Simulation summary

Compound & Space group & System & Functional & Substitution energy [eV] \\
\hline
tetragonal Ta$_{2}$Si (ditantalum silicide) & I4/mcm & Sc-for-Ta substitution, 1 in 16 & DFT (PBE) & 0.00 \\